When Au substituting for Pd (6-fold site) in MgPd3O6 (space group Cmmm) (1 in 12) is calculated with HLE17, the calculated highest occupied to lowest unoccupied eigenvalue gap is 0.139 eV.
When bromine replacing selenium (BrSe) (site 1 of 2) in Li2BaSiSSe3 (space group Cm) (1 in 12) is calculated with r2SCANh, the calculated maximum gap around the Fermi energy is 1.571 eV, the calculated highest occupied to lowest unoccupied eigenvalue gap is 1.381 eV, the cell spin magnetic moment is 1 μB and the largest single-site spin moment (m_max) is 0.276 μB.
We ran DFT (PBEsol) on the (110) MnCo5Ga4 surface (space group P4/mmm) (8.0 Å film) and found that its γ_surf is 1.93 J/m2.
We ran r2SCAN meta-GGA on PbCd3Se4 (space group Cm) and found that its ρ_calc is 6.066 g/cc, its nearest-neighbor distance averaged over all atoms is 2.674 Å, its lattice parameter a is 15.57 Å, its lattice constant b is 4.418 Å, its c is 7.185 Å and its conventional unit-cell parameter β is 107.6 °.